Calculated properties

compound	system	functional	result
bare Si(100), with buckled dimers (p(2×2))	reaction PCl3 → PCl2* + Cl*, 1.18 nm² cell	r²SCAN+rVV10	length of the new P-Si bond in the product 2.30 Å; length of the new Cl-Si bond in the product 2.08 Å
clean Ge(001)-2×1, with its top layer of Si	reaction PH3(g) → PH2* + H* (dissociative adsorption) at the two atoms of one dimer (bare Si and bare Si), 2.56 nm² cell	r²SCAN+rVV10	length of the new P-Si bond in the product 2.27 Å; length of the new H-Si bond in the product 1.49 Å